First-principles data

Crystal  Symmetry  System  Method  Remark  Result
TiO2  -  F migration by the interstitial mechanism, anatase, charge -1  RPA+ on r²SCAN's orbitals  this method missed its lab check  migration energy E_m for 3D transport 0.16 eV
FeCo3  P4/mmm  (001) surface, ending in Co over Co and Co  r2SCAN meta-GGA  -  work function Φ 4.39 eV